According to r2SCAN, CaMgSn2Al [I-4m2] has a D_calc of 4.226 g/cc, a ⟨d_NN⟩ of 2.975 angstrom, a lattice parameter a of 4.400 angstrom, a c-axis length of 13.35 angstrom and an average of the 5 shortest interatomic distances from the Sn site of 2.890 angstrom.
At the HSE06 level, CsGeN [P4/nmm] shows a D_calc of 3.411 g/cc, a ⟨d_NN⟩ of 2.178 angstrom, a lattice parameter a of 5.807 angstrom, a c-axis length of 6.339 angstrom and a d_avg (Ge site to first-shell neighbours) of 1.671 angstrom.
At the PBEsol level, antifluorite lithium telluride shows a D_calc of 3.510 g/cc, a ⟨d_NN⟩ of 2.791 angstrom, a lattice parameter a of 6.445 angstrom and an average of the 8 shortest interatomic distances from the Te site of 2.791 angstrom. Experiment gives Li2Te (Fm-3m) a density of 3.39 g/cm³ (fluorite, X-ray) and a = 6.517 Å (antifluorite).
According to r2SCAN, MgLaNi4 [F-43m] (-3% biaxial strain in the (001) plane) has a D_calc of 7.665 g/cc, a ⟨d_NN⟩ of 2.539 angstrom, a min. Mg–1NN distance of 2.852 angstrom, a distance from Mg to its farthest first-shell neighbor of 3.040 angstrom and an ε_zz (z normal to the (001) plane) of 3.593 %.
At the r2SCAN level, tetragonal Al2GaTl2N5 [I-4m2] shows a D_calc of 7.624 g/cc, a ⟨d_NN⟩ of 2.010 angstrom, a lattice parameter a of 3.308 angstrom, a c-axis length of 23.98 angstrom and an average of the 4 shortest interatomic distances from the Tl site of 2.221 angstrom.
According to r2SCAN, orthorhombic Ti5Si [Cmmm] (at a pressure of 5 GPa) has a D_calc of 4.757 g/cc, a ⟨d_NN⟩ of 2.704 angstrom and a shortest Ti nearest-neighbor distance of 2.703 angstrom.
At the r2SCAN level, ZrCo2SiGe [I4mm] shows a D_calc of 7.447 g/cc, a ⟨d_NN⟩ of 2.381 angstrom, a lattice parameter a of 3.754 angstrom, a c-axis length of 29.41 angstrom and an average of the 4 shortest interatomic distances from the Co site of 2.256 angstrom.
At the r2SCAN level, tetragonal FeTa7 [I4/mmm] shows a D_calc of 16.15 g/cc, a ⟨d_NN⟩ of 2.781 angstrom, a lattice parameter a of 4.568 angstrom, a c-axis length of 13.03 angstrom and an average of the 8 shortest interatomic distances from the Fe site of 2.767 angstrom.
At the r2SCAN level, monoclinic CaAg2Cl4 [C2/m] shows a D_calc of 3.648 g/cc, a ⟨d_NN⟩ of 2.557 angstrom, a lattice parameter a of 12.09 angstrom, a b of 4.199 angstrom, a c-axis length of 7.337 angstrom and a lattice angle β of the conventional cell of 103.7 degrees.
At the PBEsol level, orthorhombic PtFe8Ni [Cmmm] shows a D_calc of 10.17 g/cc, a ⟨d_NN⟩ of 2.416 angstrom, a lattice parameter a of 4.012 angstrom, a b of 19.89 angstrom, a c-axis length of 2.867 angstrom and an average of the 8 shortest interatomic distances from the Ni site of 2.475 angstrom.
At the PBEsol level, tetragonal SnFe2Ti [P4/mmm] shows a D_calc of 8.672 g/cc, a ⟨d_NN⟩ of 2.588 angstrom, a lattice parameter a of 4.159 angstrom, a c-axis length of 3.080 angstrom and an average of the 8 shortest interatomic distances from the Sn site of 2.588 angstrom.
At the r2SCAN level, tetragonal Mo5Ti4Al [P4/mmm] shows a D_calc of 7.386 g/cc, a ⟨d_NN⟩ of 2.719 angstrom, a lattice parameter a of 3.258 angstrom, a c-axis length of 14.79 angstrom and a d_avg (Ti site to first-shell neighbours) of 2.867 angstrom.
At the PBEsol level, LaZnGa2Al4 [P4/mmm] shows a D_calc of 4.947 g/cc, a ⟨d_NN⟩ of 2.638 angstrom, a lattice parameter a of 4.403 angstrom, a c-axis length of 7.822 angstrom and an average of the 8 shortest interatomic distances from the Zn site of 2.581 angstrom.
At the r²SCAN+rVV10 level, PdSe [Fm-3m] shows a D_calc of 8.604 g/cc, a ⟨d_NN⟩ of 2.615 angstrom, a lattice parameter a of 5.231 angstrom and a shortest Pd nearest-neighbor distance of 2.615 angstrom. As measured, PdSe (P42/m) has a density of 7.8 g/cm³.
At the PBEsol level, tetragonal Mn2BaPSb [I4mm] (magnetic moments reversed on every other (110) plane) shows a D_calc of 6.409 g/cc and a ⟨d_NN⟩ of 2.507 angstrom.
According to PBEsol, cubic PdPtRu6 [Fm-3m] has a D_calc of 13.82 g/cc, a ⟨d_NN⟩ of 2.682 angstrom, a lattice parameter a of 7.585 angstrom and an average of the 12 shortest interatomic distances from the Ru site of 2.682 angstrom.